Computed values

When W3Mo2 (space group Fmmm) (-0.75% uniaxial strain along [001]) is calculated with LDA (remark: doubtful), the energy relative to the unstrained cell is 0.972 meV/atom.
When an isolated sheet of AmOI is calculated with PBEsol (remark: doubtful), the work function is 5.25 eV.
We ran rev-vdW-DF2 on PtN₂O₂ (space group R3̄m, No. 166) (-2.4% uniaxial strain along [1-100]) and found that its onset of strong absorption (10 per μm) is 2.231 eV, its reflectance at 589 nm is 26.57 %, its refractive index at 589 nm is 3.116, its extinction coefficient at 589 nm is 0.181, its refractive index at 193 nm is 1.553 and its extinction coefficient at 193 nm is 1.051.
When NiPd₄Fe₄Mn (space group P4mm, No. 99) is calculated with PET-OMat-S (machine-learned potential), the volume is 13.5 Å³/atom.